Simulation summary

crystal & space group & functional & phonon-limited resistivity at 300 K [μΩ cm] \\
\hline
Si4 Ti1 W1 & P4/nmm, No. 129 & r²SCAN & 33.3 \\